Computed values

compound	system	theory	remark	result
interstitial O near the interfaces of the Si(110)/SiO2/HfO2 stack	0.7 Å into the amorphous SiO2 from interface 3, the second interface of SiO2 with HfO2, bonded to 1 Hf + 1 O at charge 0, bonded to 3 Hf at charge -2	r2SCAN meta-GGA	one site in one model; one charge is only metastable; a lower state of another sort isn't counted; the same calculation in HSE06 missed its lab check	Fermi energy relative to the Si VBM at which charge states 0 and -1 are equally stable -1.58 eV
Si DB with three O nearest neighbours near the Si(001)/SiO2 interface (model #3)	3.6 Å into the amorphous SiO2 from interface 2	HISS	one site in one model; the same calculation in HSE06 missed its lab check	Fermi energy relative to the Si VBM at which charge states +1 and 0 are equally stable 0.28 eV
an O vacancy near the interface of Si4O5N2 on Si(001)	2.7 Å into the amorphous Si4O5N2 from interface 2, at a site bonded to 2 Si	r2SCAN meta-GGA	one site in one model; one charge is only metastable; a lower state of another sort isn't counted; the same calculation in HSE06 missed its lab check	Fermi energy relative to the Si VBM at which charge states +2 and +1 are equally stable -0.73 eV; Fermi energy relative to the Si VBM at which charge states +2 and 0 are equally stable -0.76 eV
an N vacancy near the interface of Si3N4 on Si(001)	0.3 Å into the amorphous Si3N4 from interface 1, at a site bonded to 3 Si	HISS	one site in one model; a nearby site is lower; a lower state of another sort isn't counted; the carrier is trapped on other atoms nearby; the defect moves or rebonds away from this site; not converged with the cell's size; the same calculation in HSE06 missed its lab check	Fermi energy relative to the Si VBM at which charge states +1 and 0 are equally stable 0.10 eV
a Si dangling bond (backed by two Si and one O) near the interface of HfO2 on Si(001)	0.5 Å into the Si from interface 1, the upper (001) face of Si against HfO2	r2SCAN meta-GGA	one site in one model; the same calculation in HSE06 failed its lab check	Fermi energy relative to the Si VBM at which charge states +1 and 0 are equally stable 0.00 eV
O vacancy near the interface of Hf0.5Zr0.5O2/SiO2 on the (001) surface of Si	0.1 Å into the amorphous Hf0.5Zr0.5O2 from interface 3, the second interface of SiO2 with Hf0.5Zr0.5O2, at a site bonded to 1 Si + 1 Zr	r2SCAN meta-GGA	one site in one model; one charge is only metastable; a lower structure may be missing; the same calculation in HSE06 missed its lab check	Fermi energy relative to the Si VBM at which charge states +2 and 0 are equally stable -0.50 eV
oxygen vacancy near the Al2O3/Si(001) interface	2.8 Å into the amorphous Al2O3 from interface 1, the upper (001) face of Si against Al2O3, at a site bonded to 3 Al	HISS	one site in one model; a nearby site is lower; a lower state of another sort isn't counted; a lower structure may be missing; the same calculation in HSE06 missed its lab check	Fermi energy relative to the Si VBM at which charge states +2 and 0 are equally stable 1.06 eV